Calculated properties

At the r2SCAN level, Ag9Cu9Al16In2 in Cm (close pair) shows a shortest In···In pair distance d_min of 3.029 Å.